DFT results

At the PBEsol level, rhombohedral Sc4Ti2Zn7 (space group No. 160) shows a magnetic moment of 0.2 μB/atom.
According to r²SCAN+SOC, scheelite DyVO4 has a magnetic moment of 0.8 μB/atom.
According to r2SCAN, the (100) surface of monoclinic CoAg3Cu2 (space group No. 12) (8.2 Å thin film) has a magnetic moment of 0.3 μB/atom.
At the HSEsol level, the (0001) surface of hexagonal Fe3Si (space group No. 194) (8.1 Å thin film) shows a magnetic moment of 2.0 μB/atom.
At the PBEsol+SOC level, the (110) surface of TiVCoAl (space group F-43m) (4.2 Å film) shows a magnetic moment of 0.8 μB/atom.
According to HSE06, the (11-20) surface of hexagonal GdCuGe (space group No. 194) (6.3 Å thin film) has a magnetic moment of 2.5 μB/atom.
At the r2SCAN level, Fe2Pd5 (space group C2/c) shows a magnetic moment of 1.2 μB/atom.
At the PBEsol level, rhombohedral Fe2Ir3 (space group No. 166) shows a magnetic moment of 0.9 μB/atom.